[PBEsol (partly with r2SCAN force constants) + T-matrix and Boltzmann transport] GaN, zinc in an interstitial position (Zn(i)), charge +2, no free-carrier scattering, 1e20 defects/cm³, averaged over directions (remark: the same calculation in r2SCAN missed its lab check on dopants that give free carriers; the defect's scattering is probably a little low): LTC at 300 K with a 20 nm boundary MFP = 13.7 W/(m K), LTC at 300 K with a 100 nm boundary MFP = 26.8 W/(m K), LTC at 300 K with a 1000 nm boundary MFP = 48.9 W/(m K)
[DFT (r2SCAN)] V_O near an interface of HfO2/SiO2/Si(110), 1.0 Å into the amorphous SiO2 from interface 2, the first interface of SiO2 with HfO2, at a site bonded to 2 Hf + 1 Si, Fermi level at the VBM of Si, against O2 molecules (remark: one site in one model; includes a wider rearrangement of the stack; not checked against measurements): E_form(q = +2) = 6.12 eV
[scalar-relativistic r2SCAN] isolated neutral B–S atom pair, lowest electronic state found, spin-unrestricted: number of excess majority-spin electrons at a distance of 1.3 Å = 1, number of excess majority-spin electrons at a distance of 1.4 Å = 1
[CCSD(T)//PBE0-D3(BJ)] gas-phase reaction SiMe2(NH2)2 → SiMe2(NH2) + NH2 (remark: not checked against measurements): bond dissociation enthalpy (BDE) at 298 K = 456.7 kJ mol⁻¹
[rev-vdW-DF2] cyclo[CCHCHCHCH]* ⟶ cyclo[CCCHCHCH]* + H* on Mo3Si(110) with Si termination (remark: this method missed its lab check): energy barrier for the surface reaction from the adsorbed initial state = 1.02 eV
[PBE0-D3(BJ)//ωB97X-D3(BJ)] O⁺ fragment ion production via e⁻ + Sn(O)H → SnH + O⁺ + 2e⁻ in the gas phase (remark: not checked against measurements): thermochemical threshold at 0 K = 17.39 eV
[r2SCAN+rVV10//rev-vdW-DF2] decomposition of chemisorbed or physisorbed CH2OH to surface-bound HCHO and H on Co/Si-terminated CoSi(100) (remark: the same calculation in rev-vdW-DF2 missed its lab check; the slab's lower magnetic state isn't used): energy barrier for the surface reaction from the adsorbed initial state = 0.73 eV
[r2SCAN+rVV10] HfO2(-111) (monoclinic, hydroxylated, 2.3 terminal OH nm⁻² + 2.3 bridging OH nm⁻²), C atom (in C8H8O2Ru; bonded to H, 2 C and Ru; one of 4 alike) of the adsorbed product of the step Ru(chd)(CO)3 → Ru(chd)(CO)2* + CO (chd = 1,3-cyclohexadiene), coverage 0.76 per nm² (remark: the product may have lower forms): r(C-H) = 1.09 Å, minimum bond distance r_min(C–C) = 1.45 Å, C-C bond length (max) = 1.52 Å, r(C-Ru) = 2.13 Å, height z (z = 0 at the top heavy atom of the adsorbate-free surface) = 3.7 Å
[ωB97M-V//ωB97X-D3(BJ)] gaseous GeHFCl2, name: dichlorofluorogermane: Cl 3p weight in the hole orbital created by vertical ionization = 99 %, root-mean-square (RMS) radius of the orbital from which the electron is removed in vertical ionization = 2.0 Å
[HSE06 at r2SCAN's lattice] α-Al2O3 (space group R-3c), C on O's site next to Ga on Al's site, charge -2, C1 symmetry (remark: the structure may be metastable in r2SCAN): length of the defect's C-Ga bond = 1.859 Å
[DFT (r2SCAN)] added Sn atom in a-W2N, relaxed from the largest voids, mean over sites (remark: a learned potential made the glass): Bader charge of Sn at the transition state of the easiest hop = 0.54 e, QTAIM atomic volume of Sn at the saddle point of the hop with the smallest migration barrier = 18.8 Å³, magnetic moment of Sn at the easiest hop's saddle = 0.0 Bohr magnetons, NN distance of Sn (saddle point, lowest-barrier hop) = 2.32 Å
[PBEsol ΔSCF on r2SCAN+rVV10 geometries] clean Mo(110) surface, C atom (in C4H12NSi; bonded to 3 H and Si; C-Si 1.90 Å) of reacted SiMe3(NMe2) (split into C4H12NSi (on Mo) and CH3 (on Mo)), coverage 0.89 per nm² (remark: not checked against measurements; other products may be lower): C 1s core-level shift vs. C bound to 3 H and Si in gas-phase DMATMS after adding the work function of the adsorbate-free surface = -0.72 eV
[hybrid DFT (HSE06)] O vacancy with extra H and F, near the a-HfO2/a-InGa3Zn2O8 interface, 0.7 Å into the amorphous InGa3Zn2O8 from interface 1 (remark: one site in one model; one charge is only metastable; the glass itself may hold the carrier; the passivant doesn't stay bonded at the defect; this method missed its lab check): thermodynamic transition level ε(+2/0) relative to the valence band maximum of amorphous InGa3Zn2O8 = 3.16 eV
[LAK on r2SCAN geometries] amorphous GaZnO_x (Ga/Zn = 1/5), Ga atom (with a share of the trapped electrons; neighbours O at 1.89, 1.90 and 1.96 Å; nearest metal Zn at 2.52 Å; 1.57 Å from the defect) at an O vacancy (charge 0; the missing O was bonded to 1 Ga and 2 Zn; nearest metals Ga at 1.6 Å, Zn at 1.7 Å, Zn at 2.4 Å, Zn at 2.8 Å and Zn at 2.8 Å) (remark: such values missed their lab check; a learned potential made the glass): gallium-71 quadrupolar coupling C_Q = -18.7 MHz, EFG tensor asymmetry = 0.38
[harmonic transition-state theory on RPBE//rev-vdW-DF2] the reaction Mo(CH3NCH2)(N(CH3)2)3* → Mo(N(CH3)2)3* + CH3NCH2* on Si-terminated hexagonal MoSi2(10-11) (remark: no saddle, as the path falls straight to the products): base-10 logarithm of the forward reaction rate constant in s⁻¹ at 200 °C = 13.0, base-10 logarithm of the forward reaction rate constant in s⁻¹ at 300 °C = 13.1, base-10 logarithm of the forward reaction rate constant in s⁻¹ at 400 °C = 13.1, log10 of the reverse rate constant in s⁻¹ at 300 °C, per site at unit coverages = 1.4
[ωB97M-V//ωB97X-D3(BJ)] the gas-phase dissociation GeH3Br⁻ → GeH3⁻ + Br (remark: not checked against measurements): ΔE of dissociation at 0 K = 2.20 eV
[HISS] Mo vacancy near the interface of h-BN on monolayer MoS2, 3.1 Å into the monolayer MoS2 from interface 2, at a site bonded to 6 S, Fermi level at the VBM of monolayer MoS2, against bcc Mo (remark: one site in one model; not converged with the cell's size; a broken-symmetry spin state; a hybrid's energy for a metal is a doubtful reference; not checked against measurements): E_form(q = +2) = 8.18 eV, E_form(q = 0) = 7.83 eV
[r2SCAN-D4//ωB97X-D3(BJ)] gas-phase oxidative addition IrCp(CO) + SiH4 → IrH(SiH3)Cp(CO) (remark: the same calculation in ωB97M-V missed its lab check on activation energies; part of the path wasn't followed, so the barrier may be higher; strong spin-orbit coupling is left out): transition-state enthalpy at 298 K (relative to the separated reactants, triplet path) = -15.5 kJ/mol
[ωB97M-V//ωB97X-D3(BJ)] gaseous TeBr4, name: tellurium tetrabromide (remark: not checked against measurements): IP_vert = 9.47 eV, adiabatic ionization energy (AIE) = 9.21 eV, vertical electron affinity = 2.15 eV, AEA = 3.49 eV, vertical detachment energy of the anion = 4.43 eV
[RPBE//rev-vdW-DF2] the reaction SiBrI* → SiBr* + I* on Si-terminated NbSi2(10-12) (remark: not checked against measurements): ΔrE for separately adsorbed species = -0.96 eV
[HSE06 on r2SCAN geometries] S-doped InAs (F-43m, 5.6×10²⁰ cm⁻³, 3.12% of As sites substituted), periodic array of neutral dopants, at the undoped r2SCAN+rVV10 lattice, no spin-orbit coupling (remark: this method missed its lab check; the sampled k-points may miss some valleys): increase in the absorption threshold energy on adding the same number of electrons to the undoped host in jellium = 1.449 eV, optical effective mass m*_opt of the dopant-free host with as many extra electrons and a uniform neutralizing background = 0.228 m₀, unscreened plasma energy Ep of the undoped host with an equal conduction-electron density on a uniform positive background = 1.83 eV
[DD-RSH-CAM + a hydrogenic model with r2SCAN's band mass] zinc-blende GaP (space group F-43m), Zn on Ga's site (remark: this method missed its lab check): ε(0/-) − Ev = 0.06 eV, Ec − ε(0/-) = 2.25 eV; vs measured: GaP (F-43m): defect level above the valence band 0.07 eV (for Zn, acceptor, approximate), defect level above the valence band 70 meV (for Zn, acceptor, isolated, approximate)
[PBE0-D3(BJ)/SMD//B3LYP-D4 with 12 explicit outer waters] reaction [PbF(H2O)3]⁺(aq) ⇌ [PbF(OH)(H2O)2](aq) + H⁺(aq) (remark: the same calculation in ωB97M-V/SMD missed its lab check; the method's mean absolute error on like measurements is 2.2 log units): −log Ka at 25 °C = 4.6
[rev-vdW-DF2//r2SCAN+rVV10] amorphous Si3N4 with 4.3 NH2 and 4.3 NH per 100 Å² of surface, reaction [C2H3O2]* + Ru(EtCp)2 → EtCp* + [C2H3O2]Ru(EtCp) (Ru(EtCp)2 = bis(ethylcyclopentadienyl)ruthenium) at a full inhibitor layer of acetic acid (bound by AcOH + NH2* → C2H3O2* + NH3; 4.3 per nm²), less one molecule per cell,, 1.16 nm² cell (remark: not checked against measurements; from a constrained structure, not a true saddle; its edge-sharing tetrahedra may be unusually reactive; one patch of a glass that a learned potential made; the slab has a lower form): apparent barrier (transition state vs. separated reactants) = 4.32 eV, activation energy Ea referenced to the adsorbed state = 5.13 eV
[DFT (r2SCAN)] amorphous mixed oxide of indium, gallium and zinc in the atomic proportions 3:2:1, In atom (bonded to 6 O; 3.08 Å from the defect) at interstitial H (charge -1; as H on metal; nearest metals Ga at 1.8 Å, In at 2.0 Å, Zn at 2.4 Å, In at 2.5 Å and Ga at 2.8 Å) (remark: not checked against measurements; a learned potential made the glass; usually not the lowest form at this charge; includes a lasting rearrangement of the glass; without the cell's charged background, about 0.2 eV higher per unit of positive charge; with the core hole its sign may differ): initial-state In 1s core-level shift (CLS) from the mean In binding energy in the defect-free film = 0.06 eV, initial-state chemical shift of the In 1s XPS binding energy from the same atom's defect-free value = -0.10 eV
[HSE06 on r2SCAN geometries] amorphous mixed oxide of indium, gallium and zinc in the atomic proportions 3:1:2, Ga atom (bonded to 4 O at 1.84 to 1.88 Å) (the higher in coupling of 2 such), defect-free, quenched sample 4 (remark: such values missed their lab check; a learned potential made the glass): gallium-71 quadrupolar coupling C_Q = 10.3 MHz
[PBE0-D3(BJ)//ωB97X-D3(BJ)] the gas-phase dissociation SiH2(nBu) → SiH(nBu) + H (remark: not checked against measurements): D_0 = 2.88 eV
[PBEsol on r2SCAN+rVV10 geometries] perovskite polymorph of KTaO3, (001) film at 0% biaxial strain, space group Pm-3m, pseudocubic axes a ≤ b (remark: not checked against measurements): average BEC of K along a = 1.15 e, average Born effective charge of K along the b axis = 1.15 e, mean Born effective charge Z*cc of K = 1.15 e, average BEC of Ta along a = 8.75 e, average Born effective charge of Ta along the b axis = 8.75 e, mean Born effective charge Z*cc of Ta = 8.75 e
[B2GP-PLYP-D3(BJ)//ωB97X-D3(BJ)] the gas-phase ion-pair formation e⁻ + CoMe → Co⁺ + CH3⁻ + e⁻ (remark: not checked against measurements; the double hybrid and the other functionals disagree; spin-contaminated; an electronic state is unsure): thermochemical threshold at 0 K = 9.21 eV
[HSE06 on r2SCAN geometries] low-density amorphous InGaZnO4 (5.24 g/cm³), O atom (of a hydroxyl; neighbours In at 2.14 Å (which has 5 O), In at 2.16 Å (5 O), Zn at 2.26 Å (5 O); H at 0.984 Å; 0.98 Å from the defect) at interstitial H (charge +1; as a hydroxyl; nearest metals In at 2.6 Å, Zn at 2.6 Å, Ga at 2.7 Å, In at 2.8 Å and Zn at 2.8 Å) (remark: such values missed their lab check; a learned potential made the glass): ¹⁷O quadrupole coupling C_Q (eQV_zz/h) = -5.06 MHz, EFG tensor asymmetry = 0.83
[RPBE on r2SCAN geometries] ZrB2 (space group P6/mmm), aluminum in an interstitial position (Al(i)) (remark: not checked against measurements; may not be converged with the cell's size; it pushes an atom of B off its site): dissolution energy of Al, referenced to bulk Al = 7.87 eV
[PBEsol ΔSCF on r2SCAN+rVV10 geometries] bare RuAl(110) surface, surface Ru atom (bonded to 6 Al and 4 Ru, and to C and Al of the adsorbate; 0.2 Å above the adsorbate-free surface's top heavy atom) beside intact adsorbed AlEt3, coverage 1.00 per nm² (remark: its lab check passed, but had no case like this; its calibration, in a metal, may not carry over): binding energy Eb of the ruthenium 3d5/2 level with respect to the Fermi energy after calibration to one experimental line = 278.91 eV